Relaxed structures from a DFT study of the P vacancy at the perfect screw dislocation in InP (F-43m)

They can include metastable forms and reference structures, such as a clean host or a free molecule. Learned potentials proposed many of the starting structures, and made any amorphous part.

The defect in the dipole's cell (In288P287, charge -2, net moment 1 μB), relaxed in r2SCAN:
575
Lattice="22.1075 -20.4519 2.0873 21.4886 20.4519 -2.0897 0 0 16.707" pbc="T T T"
In 31.319 10.652 -1.018
P 14.388 9.741 -0.834
P 28.905 9.812 -0.806
In 14.388 7.18 -0.724
In 16.794 10.608 -0.658
P 26.511 6.407 -0.6
P 21.649 9.804 -0.575
In 24.06 10.675 -0.613
P 16.785 13.167 -0.645
In 26.461 14.109 -0.64
P 19.255 6.375 -0.548
In 21.663 7.245 -0.52
P 24.048 13.234 -0.545
In 19.193 14.031 -0.529
In 19.285 3.819 -0.381
P 19.168 16.586 -0.376
In 21.57 17.462 -0.336
In 24.206 0.448 -0.04
In 42.341 0.414 0.002
P 21.475 20.009 -0.044
P 28.925 -0.416 0.052
In 6.019 0.489 0.1
In 31.269 0.545 0.346
P 26.751 -3.809 0.416
In 14.686 -3.063 0.411
P 5.918 3.032 0.412
In 29.169 -2.93 0.506
In 37.396 3.754 0.451
P 35 2.85 0.664
In 8.333 3.842 0.68
P 31.629 -7.215 0.847
In 12.283 -6.537 0.83
P 12.336 -4.022 0.779
P 8.328 6.412 0.779
In 32.548 7.268 0.94
P 10.748 9.773 1.002
P 32.547 9.824 1.046
In 10.748 7.207 1.116
P 9.836 -7.242 1.192
In 34.025 -6.344 1.185
P 33.989 -3.758 1.238
In 13.17 10.593 1.223
In 30.135 3.982 1.331
P 30.114 6.516 1.265
In 27.698 10.693 1.309
P 13.233 2.882 1.364
P 15.617 6.339 1.402
P 18.014 9.766 1.447
P 27.695 13.256 1.41
In 15.57 14.009 1.438
In 18.026 7.205 1.522
In 25.295 7.271 1.488
P 25.283 9.831 1.461
In 20.424 10.633 1.513
P 4.945 -3.785 1.644
In 36.419 -3.013 1.586
In 7.351 -2.872 1.575
P 11.132 -0.631 1.561
In 15.628 3.775 1.573
P 22.885 6.403 1.575
P 20.408 13.192 1.56
In 22.818 14.062 1.562
P 20.509 2.968 1.741
P 27.757 3.019 1.671
In 22.911 3.846 1.737
P 22.781 16.616 1.736
P 36.259 -0.463 1.916
In 13.447 0.361 1.979
P 18.217 -0.462 2.101
P 25.349 -0.416 2.116
In 2.37 0.449 2.076
In 20.606 0.423 2.064
In 38.691 0.39 2.056
In 27.723 0.462 2.084
P 7.233 -0.351 2.167
P 20.807 -17.489 2.402
In 23.207 -16.605 2.41
P 23.101 -3.838 2.393
In 18.278 -3.011 2.383
In 25.504 -2.958 2.449
P 15.883 -3.887 2.523
P 38.656 2.928 2.496
In 4.718 3.868 2.517
P 23.182 -14.048 2.563
In 18.327 -13.259 2.605
In 25.59 -13.18 2.641
In 20.734 -9.824 2.613
P 20.725 -7.266 2.559
In 23.131 -6.392 2.565
P 15.918 -14.13 2.719
P 18.326 -10.697 2.67
P 25.588 -10.618 2.668
P 28.001 -7.184 2.716
In 15.89 -6.438 2.667
P 30.451 -3.755 2.703
In 27.998 -9.743 2.808
In 11.047 -2.974 2.772
P 9.552 3.113 2.839
In 33.79 3.808 2.831
In 13.485 -9.837 2.895
P 13.486 -7.287 2.933
In 30.423 -6.33 2.893
P 33.784 6.373 2.966
In 9.495 0.569 3.103
In 31.274 0.644 3.19
In 31.33 10.694 3.171
P 35.277 -7.304 3.254
In 8.624 -6.323 3.326
P 11.985 6.341 3.253
In 32.851 -3.029 3.426
P 31.354 3.182 3.422
In 11.99 3.768 3.377
In 28.894 7.332 3.378
P 14.38 9.758 3.359
P 28.903 9.881 3.395
P 8.659 -3.757 3.536
In 14.394 7.195 3.459
In 16.793 10.608 3.522
P 16.78 13.167 3.544
In 26.461 14.091 3.534
P 19.251 6.361 3.631
P 26.498 6.445 3.588
P 21.648 9.793 3.602
In 24.06 10.663 3.565
P 24.048 13.221 3.63
P 37.67 -3.886 3.653
P 16.868 2.926 3.715
In 26.521 3.889 3.726
In 21.66 7.234 3.658
In 19.188 14.035 3.654
In 3.699 -2.957 3.778
In 40.068 -3.015 3.816
In 19.276 3.801 3.804
P 19.153 16.591 3.82
P 24.123 3.008 3.853
In 21.557 17.468 3.852
P 39.987 -0.465 4.09
In 16.926 0.387 4.134
P 14.499 -0.485 4.211
P 3.524 -0.421 4.157
P 21.809 -0.441 4.179
P 29.061 -0.329 4.19
In 5.903 0.448 4.242
In 35.306 0.396 4.159
In 42.38 0.416 4.154
In 24.179 0.464 4.175
P 21.448 20.014 4.159
P 24.422 -17.456 4.48
In 19.573 -16.65 4.511
P 19.492 -3.87 4.481
In 21.888 -2.989 4.458
In 19.514 -6.423 4.643
P 26.744 -3.785 4.581
In 14.64 -3.025 4.591
P 33.006 -0.625 4.608
P 5.939 3.012 4.591
In 37.451 3.785 4.639
P 19.553 -14.09 4.678
P 26.8 -14.026 4.735
In 21.96 -13.214 4.657
P 21.954 -10.654 4.704
In 24.364 -9.782 4.743
P 17.113 -7.296 4.74
P 24.357 -7.221 4.672
In 29.145 -2.878 4.666
In 14.716 -13.267 4.84
In 17.118 -9.85 4.772
In 26.768 -6.347 4.769
P 35.055 2.896 4.819
In 29.21 -13.176 4.921
P 14.713 -10.714 4.937
P 29.205 -10.62 4.913
P 12.209 -3.78 4.934
In 8.327 3.952 4.898
P 31.631 -7.259 5.02
In 12.235 -6.359 5.009
P 8.313 6.486 4.967
In 31.629 -9.818 5.139
In 32.557 7.239 5.1
P 10.749 9.773 5.181
P 32.549 9.8 5.212
In 10.756 7.212 5.293
P 9.831 -7.196 5.38
In 34.081 -6.57 5.361
P 34.139 -4.049 5.401
P 30.117 6.504 5.448
In 13.168 10.586 5.441
In 30.095 3.967 5.509
In 27.685 10.703 5.518
P 13.222 2.835 5.565
P 15.611 6.323 5.581
P 18.015 9.76 5.623
P 27.679 13.258 5.604
In 15.565 13.99 5.637
In 7.363 -2.92 5.724
In 18.02 7.199 5.698
In 25.287 7.273 5.689
P 25.275 9.832 5.65
In 20.425 10.632 5.688
P 20.416 13.191 5.733
In 22.826 14.066 5.736
P 4.948 -3.806 5.816
In 36.49 -3.081 5.774
P 27.725 3.052 5.843
In 15.615 3.755 5.761
P 22.88 6.403 5.762
P 20.515 2.967 5.925
In 22.917 3.847 5.933
P 22.798 16.622 5.907
In 9.48 0.539 6.025
P 36.56 -0.534 6.143
P 18.226 -0.469 6.222
In 20.617 0.42 6.242
In 27.753 0.508 6.199
P 7.122 -0.411 6.293
P 25.394 -0.409 6.289
In 2.358 0.444 6.292
In 38.897 0.395 6.259
In 13.325 0.326 6.362
In 18.273 -3.015 6.55
P 20.799 -17.491 6.574
In 23.2 -16.613 6.582
P 23.1 -3.832 6.575
In 25.502 -2.959 6.626
P 23.178 -14.055 6.738
P 20.726 -7.26 6.741
In 23.132 -6.388 6.744
P 15.879 -3.899 6.665
P 38.679 2.923 6.683
In 4.711 3.862 6.671
In 18.338 -13.246 6.787
In 25.586 -13.186 6.819
P 25.576 -10.628 6.844
In 20.736 -9.818 6.793
In 15.891 -6.451 6.829
P 30.389 -3.822 6.826
P 33.033 -0.669 6.845
P 15.93 -14.109 6.906
P 18.329 -10.687 6.854
P 27.976 -7.217 6.885
In 13.484 -9.849 7.034
In 27.99 -9.776 6.982
P 13.48 -7.296 7.037
P 9.538 2.98 6.966
In 33.822 3.782 6.997
In 30.396 -6.386 7.056
P 33.772 6.349 7.139
In 11.053 -3.086 7.16
In 31.322 10.658 7.345
In 32.826 -3.199 7.38
P 11.969 6.331 7.431
P 35.265 -7.315 7.517
In 8.607 -6.332 7.523
In 11.941 3.758 7.527
P 14.388 9.728 7.547
P 11.168 -0.571 7.58
In 31.042 0.652 7.594
P 31.36 3.12 7.556
In 14.387 7.17 7.64
In 28.908 7.286 7.585
P 28.902 9.841 7.581
P 8.617 -3.777 7.742
In 16.796 10.595 7.704
In 24.058 10.677 7.749
P 16.791 13.151 7.729
In 26.461 14.11 7.724
P 19.254 6.376 7.81
P 26.502 6.429 7.779
In 21.661 7.247 7.84
P 21.647 9.805 7.782
P 24.048 13.235 7.813
In 19.195 14.024 7.83
P 37.646 -3.911 7.891
In 3.716 -2.943 7.95
P 16.889 2.934 7.896
In 40.041 -3.023 8.02
P 24.142 2.995 8.044
In 19.284 3.822 7.98
In 26.541 3.874 7.955
P 19.17 16.577 7.992
In 21.569 17.458 8.023
In 35.219 0.359 8.151
P 3.612 -0.403 8.336
In 17.088 0.4 8.31
P 21.478 20.004 8.329
P 14.753 -0.526 8.363
P 39.967 -0.482 8.373
P 21.85 -0.423 8.371
P 28.954 -0.441 8.372
In 42.351 0.406 8.377
In 24.267 0.452 8.402
In 6.02 0.487 8.455
In 21.893 -2.976 8.644
P 24.411 -17.457 8.659
In 19.585 -16.639 8.697
P 19.49 -3.857 8.659
P 26.717 -3.812 8.749
In 21.962 -13.216 8.834
P 24.345 -7.233 8.849
In 19.509 -6.415 8.822
In 14.687 -3.06 8.768
P 5.918 3.029 8.767
In 37.397 3.741 8.817
P 19.556 -14.085 8.857
P 26.799 -14.031 8.913
P 21.95 -10.659 8.881
In 24.359 -9.791 8.922
P 17.101 -7.286 8.92
In 26.755 -6.37 8.945
In 29.146 -3.014 8.865
In 14.701 -13.256 9.024
In 17.106 -9.846 8.953
P 34.992 2.828 9.007
In 8.333 3.839 9.034
In 29.204 -13.164 9.13
P 14.69 -10.692 9.114
P 29.203 -10.612 9.101
P 12.336 -4.018 9.136
P 8.327 6.409 9.134
P 31.615 -7.252 9.192
In 12.284 -6.532 9.187
In 31.633 -9.81 9.316
In 32.559 7.223 9.29
P 10.744 9.775 9.36
P 32.549 9.787 9.39
In 34.01 -6.384 9.545
In 10.746 7.21 9.472
P 9.837 -7.237 9.55
P 33.941 -3.816 9.61
P 30.15 6.402 9.625
In 13.159 10.615 9.59
P 13.229 2.882 9.72
In 27.694 10.697 9.695
In 30.197 3.84 9.822
P 15.614 6.339 9.765
P 18.014 9.763 9.81
P 25.279 9.835 9.826
P 27.693 13.258 9.777
In 15.558 14.021 9.795
In 36.371 -3.027 9.946
In 7.353 -2.869 9.933
P 11.124 -0.633 9.918
In 15.623 3.775 9.93
P 22.88 6.404 9.936
In 18.022 7.204 9.88
In 25.288 7.277 9.87
In 20.422 10.633 9.871
P 20.41 13.19 9.918
In 22.817 14.063 9.919
P 4.947 -3.783 10.002
P 27.781 3.007 10.04
P 20.511 2.966 10.098
In 22.912 3.848 10.108
P 22.784 16.615 10.092
In 13.436 0.361 10.334
P 36.186 -0.503 10.359
In 2.372 0.447 10.435
In 20.617 0.42 10.431
In 38.618 0.361 10.446
P 18.224 -0.463 10.459
P 25.562 -0.39 10.505
P 7.236 -0.349 10.525
In 28.011 0.491 10.573
In 18.283 -3.012 10.74
P 20.794 -17.496 10.762
In 23.196 -16.615 10.766
P 23.126 -3.824 10.75
In 25.535 -2.943 10.822
P 23.17 -14.06 10.917
P 20.73 -7.262 10.913
In 23.138 -6.382 10.922
P 15.886 -3.891 10.877
P 38.625 2.914 10.874
In 4.718 3.868 10.872
In 18.322 -13.263 10.965
In 25.578 -13.199 10.995
P 18.323 -10.7 11.026
P 25.565 -10.643 11.021
In 20.732 -9.822 10.969
In 15.89 -6.443 11.021
P 30.332 -3.873 11.006
P 15.912 -14.141 11.073
P 27.953 -7.235 11.064
In 11.046 -2.972 11.13
In 13.483 -9.852 11.247
In 27.972 -9.78 11.161
In 30.371 -6.4 11.232
P 9.552 3.115 11.196
P 13.486 -7.299 11.284
In 33.714 3.748 11.268
P 33.772 6.328 11.318
In 9.498 0.571 11.463
In 31.329 10.667 11.519
P 35.258 -7.281 11.632
In 32.632 -2.756 11.599
P 11.983 6.349 11.611
In 8.623 -6.324 11.684
P 31.429 2.673 11.721
In 11.988 3.774 11.732
In 28.937 7.25 11.745
P 14.375 9.774 11.718
P 28.915 9.818 11.748
In 14.389 7.208 11.817
P 8.658 -3.759 11.893
P 26.514 6.422 11.943
In 16.789 10.619 11.878
In 24.054 10.666 11.925
P 16.774 13.177 11.899
In 26.457 14.098 11.893
P 37.641 -3.881 12.014
P 19.246 6.359 11.986
In 21.653 7.236 12.015
P 21.645 9.794 11.958
P 24.046 13.224 11.987
In 19.183 14.038 12.007
In 3.7 -2.953 12.133
P 16.862 2.922 12.067
In 26.543 3.864 12.113
In 40.039 -3.018 12.17
P 24.139 2.993 12.204
In 19.269 3.801 12.155
P 19.151 16.593 12.165
In 21.554 17.47 12.202
P 39.956 -0.47 12.459
P 3.53 -0.418 12.514
P 21.86 -0.438 12.522
In 16.914 0.382 12.482
In 24.256 0.443 12.521
In 42.35 0.412 12.513
P 21.447 20.016 12.505
P 14.488 -0.491 12.563
In 32.141 -0.083 12.634
In 5.907 0.452 12.598
In 34.914 0.514 12.557
P 29.383 -0.368 12.653
P 24.421 -17.457 12.834
P 19.505 -3.869 12.835
In 21.905 -2.986 12.817
In 19.544 -16.663 12.871
P 26.75 -3.797 12.948
In 14.637 -3.031 12.943
P 5.943 3.017 12.946
P 19.545 -14.098 13.035
In 21.952 -13.22 13.011
P 24.354 -7.226 13.029
In 19.517 -6.423 12.998
In 29.164 -2.914 13.032
In 37.435 3.83 13.022
P 26.802 -14.027 13.089
P 21.948 -10.659 13.059
In 17.111 -9.856 13.128
In 24.358 -9.786 13.097
P 17.114 -7.3 13.093
In 26.767 -6.354 13.125
In 14.7 -13.291 13.202
In 29.212 -13.171 13.275
P 14.706 -10.731 13.289
P 29.209 -10.616 13.265
P 12.207 -3.792 13.288
P 35.049 3.031 13.285
In 8.33 3.961 13.254
P 8.318 6.497 13.323
P 31.626 -7.235 13.367
In 12.232 -6.373 13.361
In 31.632 -9.79 13.493
In 32.539 7.205 13.452
P 10.749 9.799 13.537
P 34.034 -3.859 13.642
In 10.758 7.234 13.648
P 32.542 9.774 13.561
P 9.83 -7.218 13.729
In 34.044 -6.389 13.685
In 30.224 3.696 13.808
P 30.154 6.308 13.771
In 13.157 10.649 13.78
P 13.22 2.834 13.918
P 15.611 6.323 13.93
In 27.69 10.689 13.851
P 27.681 13.247 13.95
In 25.291 7.263 14.032
P 18.013 9.763 13.975
P 25.278 9.824 13.998
In 20.423 10.635 14.042
In 15.552 14.035 13.977
In 36.403 -3.007 14.093
In 7.363 -2.919 14.078
In 15.613 3.755 14.112
P 22.88 6.399 14.107
In 18.018 7.202 14.052
P 20.414 13.194 14.085
In 22.823 14.069 14.09
P 4.947 -3.801 14.172
P 27.77 2.986 14.184
P 20.51 2.964 14.268
In 22.914 3.842 14.27
P 22.796 16.625 14.257
P 36.403 -0.463 14.435
In 9.48 0.543 14.385
P 18.22 -0.474 14.558
P 7.124 -0.41 14.649
P 25.467 -0.41 14.632
In 20.609 0.415 14.559
In 27.893 0.44 14.558
In 38.769 0.391 14.585
In 2.356 0.45 14.643
In 13.324 0.326 14.718
P 20.791 -17.493 14.927
In 23.193 -16.614 14.933
P 23.117 -3.829 14.935
In 18.27 -3.019 14.897
P 15.876 -3.905 15.016
In 25.524 -2.951 14.993
P 38.677 2.928 15.039
In 4.714 3.871 15.023
P 23.178 -14.056 15.09
In 18.347 -13.224 15.143
In 20.743 -9.808 15.149
P 20.732 -7.253 15.097
In 23.14 -6.383 15.102
In 25.587 -13.183 15.17
P 18.336 -10.67 15.21
P 25.58 -10.625 15.196
P 27.988 -7.209 15.241
In 15.886 -6.457 15.18
P 30.415 -3.803 15.204
P 15.944 -14.068 15.27
In 27.995 -9.766 15.331
P 9.54 2.985 15.321
In 13.475 -9.865 15.386
P 13.476 -7.309 15.389
In 30.407 -6.351 15.409
P 32.833 -0.473 15.409
In 33.725 3.83 15.435
In 11.051 -3.093 15.511
P 33.758 6.394 15.521
In 32.832 -2.985 15.702
P 35.244 -7.24 15.832
P 11.972 6.336 15.781
In 8.607 -6.341 15.87
P 11.166 -0.576 15.937
In 11.944 3.763 15.88
In 28.925 7.246 15.853
P 31.339 2.978 16.001
P 8.616 -3.785 16.093
P 37.629 -3.862 16.196
P 16.89 2.931 16.245
In 3.714 -2.938 16.302
In 26.551 3.845 16.267
In 40.033 -3.012 16.355
P 24.135 2.996 16.375
In 35.038 0.36 16.479
P 14.756 -0.528 16.712
P 39.95 -0.467 16.671
P 3.611 -0.399 16.686
P 21.804 -0.433 16.693
In 17.091 0.397 16.653
P 24.414 -17.451 17.008
P 19.48 -3.86 17.009
In 21.882 -2.981 16.987
In 19.579 -16.641 17.051
P 19.562 -14.084 17.209
In 21.967 -13.214 17.187
P 21.959 -10.655 17.234
P 24.358 -7.23 17.206
In 19.505 -6.415 17.175
P 26.804 -14.021 17.265
In 17.104 -9.841 17.308
In 24.367 -9.786 17.275
P 17.098 -7.283 17.274
In 26.769 -6.36 17.299
In 14.693 -13.244 17.384
In 29.209 -13.149 17.484
P 14.689 -10.681 17.472
P 29.212 -10.594 17.455
In 31.639 -9.78 17.676
